Computed values

Formula & Case & Theory & Remark & Result \\
\hline
amorphous mixed oxide of indium, gallium and zinc in the atomic proportions 10:1:1 & In atom (bonded to 6 O; 3.92 Å from the defect) at interstitial H (charge -1; as H on metal; nearest metals In at 1.8 Å, Zn at 2.7 Å, In at 2.9 Å, In at 3.3 Å and Ga at 3.3 Å) & r²SCAN & such values missed their lab check, which had only other elements; a learned potential made the glass; the structure isn't a minimum in HSE06; usually not the lowest form at this charge & QCC C_Q for In-115 -195 MHz; EFG asymmetry parameter η 0.35 \\
a-In-Ga-O (cation ratio In:Ga = 2:1) & In atom (bonded to 6 O at 2.09 to 2.31 Å), quenched structure 3, no defects & HSE06 on r2SCAN geometries & such values missed their lab check, which had only other elements; a learned potential made the glass & QCC C_Q for In-115 -129 MHz \\
a-In-Zn-O (cation ratio In:Zn = 1:2) & In atom (bonded to 6 O at 2.16 to 2.27 Å), quenched structure 3, no defects & r²SCAN & such values missed their lab check, which had only other elements; a learned potential made the glass & QCC C_Q for In-115 101 MHz; EFG asymmetry parameter η 0.84 \\
InGaZnO₄ quenched into the amorphous state at 3 K ps⁻¹ & In atom (bonded to 5 O; 2.55 Å from the defect) at interstitial H (charge -1; as a hydroxyl; nearest metals Ga at 2.4 Å, Zn at 2.4 Å, In at 2.5 Å, In at 2.8 Å and Ga at 3.3 Å) & LAK on r2SCAN geometries & such values missed their lab check, which had only other elements; a learned potential made the glass; it may ionize in a larger cell; metals trap two of the electrons, and in HSE06 such forms are almost never as stable as charge +1; includes a lasting rearrangement of the glass & QCC C_Q for In-115 -193 MHz \\
a-In-Ga-O (cation ratio In:Ga = 1:2) & In atom (with a share of the trapped electrons; neighbours O at 2.13, 2.14, 2.22 and 2.25 Å; H at 2.33 Å; nearest metal Ga at 2.62 Å; 1.63 Å from the defect) at an O vacancy holding one H (charge -1; as H on metal; the missing O was bonded to 2 In and 1 Ga; nearest metals In at 1.6 Å, Ga at 1.8 Å, In at 2.5 Å, Ga at 3.1 Å and Ga at 3.3 Å) & HSE06 on r2SCAN geometries & such values missed their lab check, which had only other elements; a learned potential made the glass; metals trap two of the electrons, and in HSE06 such forms are almost never as stable as charge +1 & QCC C_Q for In-115 -232 MHz; EFG asymmetry parameter η 0.37 \\
amorphous In2O3 & In atom (bonded to 6 O; 3.70 Å from the defect) at an O vacancy holding one H (charge +1; as H on metal; the missing O was bonded to 4 In; nearest metals In at 2.3 Å, In at 2.4 Å, In at 2.5 Å, In at 2.6 Å and In at 3.5 Å) & LAK on r2SCAN geometries & such values missed their lab check, which had only other elements; a learned potential made the glass & QCC C_Q for In-115 -197 MHz \\
amorphous In-Ga oxide (In:Ga = 3:1) & In atom (bonded to 6 O at 2.09 to 2.25 Å) (the higher in coupling of 2 such), defect-free, quenched sample 6 & r²SCAN & such values missed their lab check, which had only other elements; a learned potential made the glass & QCC C_Q for In-115 145 MHz; EFG asymmetry parameter η 0.50 \\
amorphous mixed oxide of indium, gallium and zinc in the atomic proportions 3:1:1 & In atom (bonded to 5 O; 3.78 Å from the defect) at interstitial H (charge +1; as a hydroxyl; nearest metals Ga at 2.4 Å, In at 2.6 Å, In at 2.7 Å, Zn at 2.8 Å and In at 3.0 Å) & HSE06 on r2SCAN geometries & such values missed their lab check, which had only other elements; a learned potential made the glass & QCC C_Q for In-115 -344 MHz \\
amorphous mixed oxide of indium, gallium and zinc in the atomic proportions 2:3:1 & In atom (bonded to 6 O; 3.67 Å from the defect) at an O vacancy holding two H (charge 0; as two H on metals; the missing O was bonded to 1 In and 2 Ga; nearest metals In at 1.9 Å, Ga at 2.0 Å, Ga at 2.5 Å, Ga at 3.2 Å and Ga at 3.6 Å) & LAK on r2SCAN geometries & such values missed their lab check, which had only other elements; a learned potential made the glass; includes a lasting rearrangement of the glass & QCC C_Q for In-115 189 MHz \\
amorphous mixed oxide of indium, gallium and zinc in the atomic proportions 1:3:6 & In atom (neighbours O at 2.05, 2.05, 2.10 and 2.17 Å; nearest metal Ga at 3.22 Å; 2.55 Å from the defect) at an O vacancy (charge +2; the missing O was bonded to 3 In and 1 Zn; nearest metals Zn at 2.4 Å, In at 2.4 Å, In at 2.5 Å, In at 2.7 Å and In at 2.9 Å) & r²SCAN & such values missed their lab check, which had only other elements; a learned potential made the glass; includes a lasting rearrangement of the glass & QCC C_Q for In-115 -235 MHz; EFG asymmetry parameter η 0.79 \\
amorphous mixed oxide of indium, gallium and zinc in the atomic proportions 2:1:1 & In atom (bonded to 5 O; 2.97 Å from the defect) at an O vacancy with one H 2.2 Å away (charge -1; as H on metal; the missing O was bonded to 1 In and 2 Ga; the metals nearest to the vacant site are Ga at 1.0 Å, Ga at 1.8 Å, In at 2.7 Å, In at 3.0 Å and Zn at 3.4 Å) & HSE06 on r2SCAN geometries & such values missed their lab check, which had only other elements; a learned potential made the glass; metals trap two of the electrons, and in HSE06 such forms are almost never as stable as charge +1 & QCC C_Q for In-115 191 MHz \\
amorphous In-Ga-Zn oxide (In:Ga:Zn = 3:2:1) & In atom (bonded to 6 O; 2.12 Å from the defect) at an O vacancy (charge +2; the missing O was bonded to 2 In, 1 Ga and 1 Zn; nearest metals Ga at 2.0 Å, In at 2.1 Å, Zn at 2.2 Å, In at 2.2 Å and In at 3.4 Å) & HSE06 on r2SCAN geometries & such values missed their lab check, which had only other elements; a learned potential made the glass & QCC C_Q for In-115 -195 MHz \\
a-In-Ga-O (cation ratio In:Ga = 1:1) & In atom (bonded to 6 O at 2.00 to 2.31 Å), quenched structure 8, no defects & r²SCAN & such values missed their lab check, which had only other elements; a learned potential made the glass & QCC C_Q for In-115 -294 MHz; EFG asymmetry parameter η 0.06 \\
amorphous mixed oxide of indium, gallium and zinc in the atomic proportions 5:1:3 & In atom (bonded to 5 O; to 6 O without the defect; 2.87 Å from the defect) at interstitial H (charge +1; as a hydroxyl; nearest metals Ga at 2.3 Å, In at 2.5 Å, Ga at 2.8 Å, In at 2.9 Å and Zn at 3.0 Å) & LAK on r2SCAN geometries & such values missed their lab check, which had only other elements; a learned potential made the glass; includes a lasting rearrangement of the glass & QCC C_Q for In-115 237 MHz \\
amorphous mixed oxide of indium, gallium and zinc in the atomic proportions 4:1:1 & In atom (bonded to 6 O; 2.66 Å from the defect) at an O vacancy holding one H (charge -1; as H on metal; the missing O was bonded to 4 In; nearest metals In at 1.6 Å, In at 2.0 Å, In at 2.3 Å, In at 2.7 Å and In at 3.8 Å) & HSE06 on r2SCAN geometries & such values missed their lab check, which had only other elements; a learned potential made the glass; it may ionize in a larger cell; metals trap two of the electrons, and in HSE06 such forms are almost never as stable as charge +1 & QCC C_Q for In-115 -180 MHz \\
amorphous In-Ga-Zn oxide (In:Ga:Zn = 2:1:3) & In atom (bonded to 5 O; 3.80 Å from the defect) at an O vacancy holding one H (charge -1; as H on metal; the missing O was bonded to 1 In and 3 Zn; nearest metals In at 1.6 Å, Zn at 2.0 Å, Zn at 2.0 Å, Zn at 2.2 Å and Zn at 3.1 Å) & HSE06 on r2SCAN geometries & such values missed their lab check, which had only other elements; a learned potential made the glass; it may ionize in a larger cell; metals trap two of the electrons, and in HSE06 such forms are almost never as stable as charge +1 & QCC C_Q for In-115 -237 MHz \\
a-In-Zn-O (cation ratio In:Zn = 1:1) & In atom (with a share of the trapped electrons; neighbours O at 2.07, 2.15, 2.31 and 2.58 Å; nearest metal In at 2.67 Å; 2.65 Å from the defect) at interstitial H (charge -1; as a hydroxyl; nearest metals In at 2.6 Å, Zn at 2.6 Å, In at 2.6 Å, In at 2.9 Å and Zn at 2.9 Å) & LAK on r2SCAN geometries & such values missed their lab check, which had only other elements; a learned potential made the glass; metals trap two of the electrons, and in HSE06 such forms are almost never as stable as charge +1; includes a lasting rearrangement of the glass & QCC C_Q for In-115 -380 MHz; EFG asymmetry parameter η 0.79 \\
a-In-Ga-O (cation ratio In:Ga = 1:5) & In atom (bonded to 5 O; to 6 O without the defect; 3.62 Å from the defect) at an O vacancy holding one H (charge -1; as H on metal; the missing O was bonded to 1 In and 2 Ga; nearest metals Ga at 1.3 Å, Ga at 2.0 Å, In at 2.2 Å, Ga at 3.5 Å and Ga at 3.6 Å) & r²SCAN & such values missed their lab check, which had only other elements; a learned potential made the glass; metals trap two of the electrons, and in HSE06 such forms are almost never as stable as charge +1 & QCC C_Q for In-115 -225 MHz; EFG asymmetry parameter η 0.81 \\
amorphous mixed oxide of indium, gallium and zinc in the atomic proportions 1:2:1 & In atom (bonded to 5 O; 3.01 Å from the defect) at interstitial H (charge -1; as H on metal; nearest metals Ga at 1.6 Å, Zn at 2.6 Å, Ga at 2.8 Å, Zn at 2.9 Å and In at 3.0 Å) & r²SCAN & such values missed their lab check, which had only other elements; a learned potential made the glass; usually not the lowest form at this charge; includes a lasting rearrangement of the glass & QCC C_Q for In-115 446 MHz; EFG asymmetry parameter η 0.71 \\
amorphous mixed oxide of indium, gallium and zinc in the atomic proportions 1:1:2 & In atom (bonded to 5 O; to 6 O without the defect; 3.17 Å from the defect) at interstitial H (charge -1; as H on metal; nearest metals Ga at 1.7 Å, Zn at 2.2 Å, In at 2.2 Å, Zn at 2.8 Å and In at 3.1 Å) & LAK on r2SCAN geometries & such values missed their lab check, which had only other elements; a learned potential made the glass; usually not the lowest form at this charge & QCC C_Q for In-115 -309 MHz \\
amorphous mixed oxide of indium, gallium and zinc in the atomic proportions 3:1:2 & In atom (bonded to 5 O and 1 H; to 6 O without the defect; 1.87 Å from the defect) at an O vacancy with one H 4.0 Å away (charge -1; as H on metal; the missing O was bonded to 2 In and 2 Zn; the metals nearest to the vacant site are In at 1.3 Å, In at 1.7 Å, In at 2.8 Å, Zn at 3.8 Å and Ga at 3.8 Å) & LAK on r2SCAN geometries & such values missed their lab check, which had only other elements; a learned potential made the glass; metals trap two of the electrons, and in HSE06 such forms are almost never as stable as charge +1 & QCC C_Q for In-115 111 MHz \\
amorphous mixed oxide of indium, gallium and zinc in the atomic proportions 1:4:1 & In atom (bonded to 5 O; 3.91 Å from the defect) at an O vacancy holding one H (charge +1; as H on metal; the missing O was bonded to 3 Ga; nearest metals Ga at 1.8 Å, Ga at 2.0 Å, Ga at 2.5 Å, Ga at 3.4 Å and In at 3.6 Å) & r²SCAN & such values missed their lab check, which had only other elements; a learned potential made the glass & QCC C_Q for In-115 130 MHz; EFG asymmetry parameter η 0.36 \\
a-In-Zn-O (cation ratio In:Zn = 5:1) & In atom (bonded to 5 O; to 6 O without the defect; 2.46 Å from the defect) at an O vacancy holding one H (charge +1; as H on metal; the missing O was bonded to 4 In; nearest metals In at 2.0 Å, In at 2.3 Å, In at 2.5 Å, In at 2.9 Å and Zn at 3.4 Å) & r²SCAN & such values missed their lab check, which had only other elements; a learned potential made the glass & QCC C_Q for In-115 -254 MHz; EFG asymmetry parameter η 0.75 \\
a-In-Zn-O (cation ratio In:Zn = 2:1) & In atom (bonded to 5 O and 1 H; to 6 O without the defect; 2.26 Å from the defect) at an O vacancy holding two H (charge +2; as one H on metal and a hydroxyl; the missing O was bonded to 4 In; nearest metals In at 2.1 Å, In at 2.3 Å, In at 2.3 Å, In at 2.7 Å and Zn at 3.7 Å) & r²SCAN & such values missed their lab check, which had only other elements; a learned potential made the glass & QCC C_Q for In-115 267 MHz; EFG asymmetry parameter η 0.65 \\
a-In-Zn-O (cation ratio In:Zn = 1:5) & In atom (bonded to 5 O and 1 H; to 6 O without the defect; 2.38 Å from the defect) at an O vacancy holding two H (charge +2; as one H on metal and a hydroxyl; the missing O was bonded to 2 In and 2 Zn; nearest metals Zn at 1.8 Å, In at 2.4 Å, In at 2.4 Å, Zn at 2.8 Å and Zn at 3.6 Å) & HSE06 on r2SCAN geometries & such values missed their lab check, which had only other elements; a learned potential made the glass & QCC C_Q for In-115 244 MHz \\
amorphous mixed oxide of indium, gallium and zinc in the atomic proportions 5:1:6 & In atom (bonded to 5 O at 2.06 to 2.65 Å), quenched structure 5, no defects & r²SCAN & such values missed their lab check, which had only other elements; a learned potential made the glass & QCC C_Q for In-115 292 MHz; EFG asymmetry parameter η 0.46 \\
amorphous mixed oxide of indium, gallium and zinc in the atomic proportions 1:1:4 & In atom (bonded to 4 O and 1 H; to 4 O without the defect; 2.10 Å from the defect) at an O vacancy holding two H (charge 0; as two H on metals; the missing O was bonded to 1 In, 1 Ga and 2 Zn; nearest metals Ga at 1.8 Å, Zn at 2.1 Å, In at 2.4 Å, Zn at 2.6 Å and Ga at 3.3 Å) & HSE06 on r2SCAN geometries & such values missed their lab check, which had only other elements; a learned potential made the glass & QCC C_Q for In-115 -148 MHz \\